Relaxed structures from a DFT study of F on O's site next to a vacancy of La in La2O3 (P-3m1); on the O site with 4 La at a mean 2.39 Å

They can include metastable forms, forms that only their symmetry keeps from distorting, and reference structures, such as a clean host or a free molecule. Many lattices were held, and may come from another functional. Learned potentials proposed many of the starting structures, and made any amorphous part.

A supercell with the defect (1 F, 47 La and 71 O atoms, charge -3, net moment 1 μB), relaxed in HSE06:
119
Lattice="0 13.6321 0 11.8057 -6.816 0 0 -6.816 -12.254" pbc="T T T"
O 9.873 -10.233 -12.208
O 4.171 -7.052 -12.177
O 7.915 -6.851 -12.197
O 11.792 -6.727 -12.212
O 5.868 -3.417 -12.208
O 11.57 -0.236 -12.176
O 7.826 -0.035 -12.197
O 3.947 0.09 -12.214
O 1.968 -3.037 -12.146
La 9.807 -7.953 -10.754
La 0.014 -4.487 -10.798
La 3.921 -4.486 -10.798
La 5.935 -1.138 -10.754
La 1.968 5.727 -10.832
La 5.868 -7.96 -10.744
La 7.847 -4.573 -10.728
La 11.796 -4.554 -10.708
La 1.967 -1.083 -10.735
La 9.873 -1.144 -10.744
La 7.894 2.243 -10.729
La 3.944 2.262 -10.708
O 1.968 -5.623 -10.18
O 7.858 -9.143 -10.09
O 11.785 -9.051 -10.066
O 5.871 -5.656 -10.077
O 9.834 -5.67 -10.056
O 7.883 -2.328 -10.09
O 3.956 -2.235 -10.066
O 5.906 1.146 -10.057
O 1.968 1.216 -10.064
O 9.869 1.16 -10.077
O 0.036 4.512 -10.05
O 3.899 4.513 -10.05
O 9.755 -7.971 -8.355
O 5.986 -1.155 -8.355
O 1.967 5.781 -8.399
O 5.892 -7.943 -8.28
O 7.846 -4.568 -8.282
O 0.018 -4.516 -8.342
O 3.917 -4.515 -8.342
O 9.848 -1.127 -8.28
O 7.895 2.249 -8.282
O 1.968 -1.079 -8.226
O 0.003 2.254 -8.224
O 3.933 2.254 -8.225
La 11.759 -9.038 -7.664
La 7.909 -2.299 -7.662
La 3.982 -2.221 -7.664
La 7.832 4.517 -7.662
La 0.059 4.567 -7.657
La 3.876 4.567 -7.657
La 1.968 7.988 -7.693
La 5.855 -5.67 -7.646
La 9.835 -5.717 -7.625
La 5.905 1.1 -7.626
La 9.886 1.146 -7.646
La 1.968 1.168 -7.519
O 11.541 -6.975 -6.252
O 4.2 -0.157 -6.253
O 1.968 3.697 -6.293
O 0.023 6.873 -6.176
O 3.912 6.873 -6.177
O 7.833 -6.84 -6.096
O 5.899 -3.398 -6.129
O 9.815 -3.429 -6.096
O 1.967 -3.336 -6.085
O 7.908 -0.024 -6.096
O 5.926 3.387 -6.096
O 9.841 3.418 -6.129
O 1.968 1.124 -4.861
La 1.966 -1.219 -4.674
La 1.968 5.726 -4.656
La 9.788 -7.965 -4.638
La 7.871 -4.564 -4.599
La 3.895 -4.473 -4.565
La 11.764 -4.524 -4.574
La 5.952 -1.148 -4.639
La 9.845 -1.127 -4.607
La 3.977 2.292 -4.574
La 7.87 2.252 -4.599
La 5.896 5.689 -4.607
La 0.039 9.158 -4.565
O 9.824 -5.71 -3.979
O 3.98 -2.173 -3.95
O 5.917 1.106 -3.979
O 9.848 1.141 -3.958
O 0.02 4.579 -4.011
O 3.915 4.579 -4.011
O 1.968 7.949 -3.984
O 5.892 7.957 -3.958
O 7.919 -2.308 -3.943
O 7.821 4.508 -3.943
O 11.76 4.642 -3.949
O 11.684 -4.457 -2.268
O 4.057 2.359 -2.269
O 5.953 -1.165 -2.191
O 9.858 -1.149 -2.159
F 1.967 -0.904 -2.217
O 11.725 2.271 -2.16
O 5.882 5.667 -2.159
O 9.788 5.651 -2.19
O 1.967 5.754 -2.213
O 4.016 9.088 -2.16
O 7.904 -4.573 -2.145
O 7.837 2.243 -2.144
La 1.968 8.061 -1.562
La 9.932 -5.709 -1.534
La 3.935 -2.255 -1.527
La 7.889 -2.298 -1.517
La 5.809 1.106 -1.534
La 9.826 1.125 -1.499
La 0.067 4.52 -1.544
La 3.868 4.52 -1.545
La 7.851 4.518 -1.517
La 5.915 7.941 -1.5
La -0.001 11.376 -1.526
O 1.968 10.359 -0.06
O 9.853 3.399 -0.02
O 5.89 10.215 -0.019
